Computed values

| crystal | space group | case | method | remark | result |
|---|---|---|---|---|---|
| SiP$_2$ON$_4$ | P2$_1$, no. 4 | spin polarisation off | r2SCAN+rVV10 | - | enthalpy of formation -0.95 eV atom⁻¹ |
| Ti$_2$Co$_3$CuGa$_2$ | Pn-3m, no. 224 | - | r2SCAN | - | enthalpy of formation -0.42 eV atom⁻¹ |
| AgAlI4 | I-4 | (213) surface | r2SCAN | - | specific surface energy 0.10 J/m^2 |
| ZrRu$_2$O$_7$ | P2$_1$, no. 4 | - | r2SCAN+rVV10 | - | calculated E$_g$ 0.13 eV |
| Al(PF$_6$)$_3$ | R32, no. 155 | - | r2SCAN+rVV10 | - | shear modulus G 6 GPa; modulus of elasticity in tension 16 GPa |
| Mn$_3$Ga$_2$Al$_2$ | C2/m, no. 12 | - | r2SCAN | - | bulk elastic modulus 99 GPa |
| NiSiN$_2$ | Pna2$_1$, no. 33 | - | r2SCAN | - | enthalpy of formation -0.64 eV atom⁻¹ |
| BeSiP2 | I-42d | (110) surface | r2SCAN | - | ionization potential 5.84 eV |
| tetragonal La4310 | - | - | r2SCAN | the magnetic order is undecided | net spin moment 0.05 μB per atom |
| Mo$_3$B$_2$ | P4/mbm, no. 127 | - | r2SCAN+DMFT at 600 K with a fixed double counting | - | minimum of the magnetic-ion character at the VBM and at the CBM (DMFT, 0 if gapless or if the gap is set by a wide band) 0.00 % |
| Mn$_3$BN | Cmcm, no. 63 | - | r2SCAN | - | enthalpy of formation -0.40 eV atom⁻¹ |
| Cu$_3$NiO$_5$ | P-1, no. 2 | - | HSE06 | - | maximum local moment m$_{max}$ 1.67 μ_B; saturation magnetisation μ_0M_s 0.00 T; energy advantage of parallel spin alignment over the best alternative arrangement -30 meV per magnetic atom |
| Zr₄NbWN₆ | Pm | - | r2SCAN | - | average volume per atom 11.4 A^3/atom |
| K$_2$CuP | Cmcm, no. 63 | light: 638, lifetime: 1, gap: HSE06, bands: semilocal, shift: -0.2 | HSE06, with a shift set by hand | with an input set by hand | calculated absorber band gap in the cell 1.71 eV |
| Ti$_2$VSiP$_5$ | Pnma, no. 62 | - | r2SCAN+rVV10 | - | average volume per atom 13.7 A^3/atom |
| Cu₈In₆RhSnO₁₆ | P1̄, triclinic | - | r2SCAN | - | bulk elastic modulus 141 GPa |
| Sc2MoO5 | P42/m | - | r2SCAN | - | net spin moment 0.00 μB per atom |
| Ni2Sc2Te5 | P4/mmm | - | r2SCAN+rVV10 | - | maximum local moment m$_{max}$ 0.90 μ_B; saturation magnetisation μ_0M_s 0.00 T; unsigned degree of spin polarisation at E$_F$ 0.00 %; energy advantage of parallel spin alignment over the best alternative arrangement -88 meV per magnetic atom |
| CrGa$_4$Ge | C2, no. 5 | - | r2SCAN | - | average volume per atom 18.5 A^3/atom |
| Ta3Ni2Ga | Cmcm | - | r2SCAN | - | density ρ 13.72 g/cm3; ΔE vs. competing phases 52 meV per atom; cohesive energy per atom 6.28 eV atom⁻¹; total density of states (TDOS) at E$_F$ 0.61 per eV per atom |
| MgVMo3N6 | P-31m | double counting: fixed, bands: r2scan, kelvin: 600 | r2SCAN+DMFT at 600 K with a fixed double counting, paramagnetic | - | energy gap from paramagnetic DMFT 0.0 eV; DMFT mass enhancement 1.50; Sommerfeld parameter γ per f.u. in dynamical mean-field theory (DMFT) 11.1 mJ/(mol K²); largest long-lived local moment along one axis in paramagnetic DMFT 0.53 μ_B; largest instantaneous local magnetic moment along one axis from DMFT 1.76 μ_B |
| SrLaFeReO$_6$ | P4/mmm, no. 123 | - | r2SCAN+U | - | net spin moment 0.00 μB per atom |
| Tl$_5$Si$_2$ | Pmm2, no. 25 | - | r2SCAN | - | calculated E$_g$ 0.00 eV |
| ScHf$_2$O$_6$ | P-62m, no. 189 | - | PBEsol | - | net spin moment 0.00 μB per atom |